r2SCAN+U gives triclinic lithium tungsten oxide Li$_3$WO$_4$ in P-1, triclinic a calculated band gap of 1.68 eV.
r2SCAN meta-GGA predicts that rhombohedral intermetallic LaIr$_2$Al in R-3m, rhombohedral has a calculated band gap of 0.00 eV.